Calculated properties

optB86b-vdW run on Ga4Sb3As (space group P3m1) finished: electronic DOS in a window of about ±0.2 eV centered on the Fermi energy = 0.038 states/eV per atom
GGA-PBEsol run on TaTiPd2 intermetallic (space group P4mm) finished: electronic DOS in a window of about ±0.2 eV centered on the Fermi energy = 0.485 states/eV per atom, average vF = 4.045 10⁵ m/s, polycrystalline shear modulus in the Voigt-Reuss-Hill approximation = 72.50 GPa, VRH Young's modulus = 193.3 GPa, C11 = 244.3 GPa, C12 = 178.8 GPa
LDA run on Zr2As (space group I4/mmm) finished: electronic DOS in a window of about ±0.2 eV centered on the Fermi energy = 0.576 states/eV per atom
HSE06 run on lanthanum tantalum carbide LaTaC2 (space group R-3m) finished: electronic DOS in a window of about ±0.2 eV centered on the Fermi energy = 0.179 states/eV per atom, average vF = 5.555 10⁵ m/s